* L10 NiCu(110), film 3.5 angstroms in thickness: r2SCAN magnetization M 0.35 Bohr magnetons per atom
* CoFe(110) (No. 221), film 4.0 angstroms in thickness: PBE magnetization M 2.24 Bohr magnetons per atom
* MnVO4(100) (No. 65), film 6.3 angstroms in thickness: RPBE magnetization M 0.67 Bohr magnetons per atom
* MnSb (No. 194): vdW-DF2 magnetization M 1.51 Bohr magnetons per atom; vs experiment: saturation moment per atom = 1.75 μB (0 K)
* Ni(110), film 14.7 angstroms in thickness: PBEsol (remark: doubtful) magnetization M 0.64 Bohr magnetons per atom
* RuFe, (110)-oriented slab, ca. 8 Å thick, outermost ruthenium exchanged for rhodium: PBE+rVV10L magnetization M 1.80 Bohr magnetons per atom
* Fe2PtNi(110) (No. 47), film 4.2 angstroms in thickness: PBEsol magnetization M 1.69 Bohr magnetons per atom
* Co (Fm-3m), (001) surface, 15.7 Å film: PBEsol magnetization M 1.67 Bohr magnetons per atom
* CuCrS2(11-20) (No. 160), film 5.2 angstroms in thickness: HSE06 magnetization M 0.75 Bohr magnetons per atom
* MnPS3 (C2/m), sheet, 1 layer: r²SCAN+rVV10 (remark: not the ground state) magnetization M 1.00 Bohr magnetons per atom
* TiCrO4(100) (No. 31), film 4.4 angstroms in thickness: PBEsol magnetization M 0.33 Bohr magnetons per atom
* CoCuAl2(110) (No. 123), film 8.1 angstroms in thickness: PBEsol (remark: doubtful) magnetization M 0.08 Bohr magnetons per atom
* FeB-type MnB(001), film 6.2 angstroms in thickness: LDA magnetization M 0.74 Bohr magnetons per atom
* Fe2AsI (No. 99): PBE+D3(BJ) magnetization M 1.15 Bohr magnetons per atom
* MnPtTe2 (P-3m1): PBE magnetization M 0.92 Bohr magnetons per atom
* AgCrSeTe(11-20) (No. 160), film 3.8 angstroms in thickness: PBEsol magnetization M 0.75 Bohr magnetons per atom
* L12 Ni3Fe(111) (No. 221), film 8.1 angstroms in thickness: PBEsol magnetization M 1.21 Bohr magnetons per atom
* CsCrCl3 (C2/m): HSE06 (remark: not the ground state) magnetization M 0.80 Bohr magnetons per atom
* MgFeF4(100) (No. 65), film 13.3 angstroms in thickness: LDA magnetization M 0.67 Bohr magnetons per atom
* Zr2Ti2CrN5 (Immm): PBEsol magnetization M 0.27 Bohr magnetons per atom
* Ti, (10-10)-oriented slab, ca. 14 Å thick, outermost titanium exchanged for niobium: PBE magnetization M 0.05 Bohr magnetons per atom
* CsCrAsPTe7 (No. 1): PBE (remark: doubtful: the run may have ended in a false, metastable or unconverged electronic or spin state) magnetization M 0.09 Bohr magnetons per atom
* PtNi3, (111)-oriented slab, ca. 8 Å thick, outermost platinum exchanged for manganese: r2SCAN magnetization M 1.10 Bohr magnetons per atom
* hexagonal BaVSe3: PW91 magnetization M 0.17 Bohr magnetons per atom